Simulation summary

Mo2W [Fmmm, no. 69]
functional: GGA-PBE
density of states within about 0.2 eV of the Fermi level: 0.581 states/eV per atom
mean Fermi velocity: 7.105 10⁵ m/s

CdMg5O6 [Cm, no. 8]
functional: GGA-PBEsol
remark: doubtful
hole mass (harmonic mean over directions): 2.702 m_e

aluminium oxychloride [Pmmn, no. 59], uniaxially strained by -2% along [100]
functional: PBE+D3(BJ)
energy relative to the unstrained cell: 3.719 meV/atom
uniaxial stress, positive in tension: -3.924 GPa

Zr3Te2S [R32, no. 155], -0.8% (0001) biaxial strain
functional: GGA-PBE
lattice constant a: 6.337 Å
lattice constant c: 11.32 Å
density: 7.099 g/cm³
mean distance to the nearest neighbour: 2.806 Å
shortest distance from Zr to its first shell of neighbours: 2.785 Å
longest distance from Zr to its first shell of neighbours: 2.874 Å